Calculated properties

1. Cs2KOsO6 (P-42_1m): r2SCAN (remark: the magnetic order is undecided) total magnetic moment per atom 0.1 μ_B/atom
2. ZnZrTe3 (Pnma): r2SCAN+rVV10 total magnetic moment per atom 0.0 μ_B/atom